crystal	case	method	remark	result
an O vacancy near the interface of HfO2/SiO2 on Si(110)	1.9 Å into the amorphous SiO2 from interface 1, the upper (110) face of Si against SiO2, at a site bonded to 2 Si, Fermi level at the VBM of Si, against O2 molecules	HSE06	one site in one model; the defect moves or rebonds away from this site; not converged with the cell's size; not checked against measurements	ΔH_f (q = +2) 5.21 eV
amorphous oxide of Ga and Zn in the atomic ratio 1:5	O atom (bonded to 1 Ga and 2 Zn; 2.80 Å from the defect) at an O vacancy holding two H (charge 0; as two H on metals; the missing O was bonded to 1 Ga and 3 Zn; nearest metals Ga at 1.8 Å, Zn at 2.0 Å, Zn at 2.7 Å, Zn at 2.8 Å and Zn at 3.1 Å)	HSE06 on r²SCAN geometries	such values missed their lab check; a learned potential made the glass	electric quadrupole coupling constant C_Q of the O-17 nucleus 4.62 MHz